DFT results

With r2SCAN, we obtain for PtTe (platinum telluride) in R-3m a phonon-limited resistivity at 300 K along the best direction in r2SCAN of 10.79 μΩ cm, a ratio of the highest to the lowest resistivity by direction in r2SCAN of 2.21, a phonon-limited resistivity at 77 K by Ziman's formula in r2SCAN of 2.65 μΩ cm, a rise of the phonon-limited resistivity with temperature at 300 K in r2SCAN of 0.347 % per K, a Drude lifetime of the electrons at 300 K in r2SCAN of 10.7 fs and a plasma energy in r2SCAN of 5.87 eV.
Calculations on V2MoRu intermetallic in Fm-3m with r2SCAN yield a phonon-limited resistivity at 300 K along the best direction in r2SCAN of 15.26 μΩ cm, a ratio of the highest to the lowest resistivity by direction in r2SCAN of 1.00, a phonon-limited resistivity at 77 K by Ziman's formula in r2SCAN of 1.45 μΩ cm, a rise of the phonon-limited resistivity with temperature at 300 K in r2SCAN of 0.393 % per K, a Drude lifetime of the electrons at 300 K in r2SCAN of 20.0 fs and a plasma energy in r2SCAN of 4.01 eV.
With r2SCAN, we obtain for LaNiZn11 intermetallic in C2/m a phonon-limited resistivity at 300 K along the best direction in r2SCAN of 18.62 μΩ cm.
Calculations on LaTc2Si2 (lanthanum technetium silicide) in Imma with r2SCAN yield a phonon-limited resistivity at 300 K along the best direction in r2SCAN of 32.81 μΩ cm.
Calculations on Y4AgIn3 intermetallic in Im-3m with r2SCAN yield a phonon-limited resistivity at 300 K along the best direction in r2SCAN of 46.26 μΩ cm, a ratio of the highest to the lowest resistivity by direction in r2SCAN of 1.00, a phonon-limited resistivity at 77 K by Ziman's formula in r2SCAN of 9.59 μΩ cm, a rise of the phonon-limited resistivity with temperature at 300 K in r2SCAN of 0.345 % per K, a Drude lifetime of the electrons at 300 K in r2SCAN of 8.7 fs and a plasma energy in r2SCAN of 3.49 eV.
With r2SCAN, we obtain for Zr6ZnBi2 in P-62m a phonon-limited resistivity at 300 K along the best direction in r2SCAN of 21.24 μΩ cm.
With r2SCAN, we obtain for Ta2Mo2C3 (tantalum molybdenum carbide) in R-3m a phonon-limited resistivity at 300 K along the best direction in r2SCAN of 18.51 μΩ cm, a ratio of the highest to the lowest resistivity by direction in r2SCAN of 4.68, a phonon-limited resistivity at 77 K by Ziman's formula in r2SCAN of 3.23 μΩ cm, a rise of the phonon-limited resistivity with temperature at 300 K in r2SCAN of 0.396 % per K, a Drude lifetime of the electrons at 300 K in r2SCAN of 7.8 fs and a plasma energy in r2SCAN of 5.01 eV.
With r2SCAN, we obtain for fluorite-type purple gold a phonon-limited resistivity at 300 K along the best direction in r2SCAN of 6.01 μΩ cm.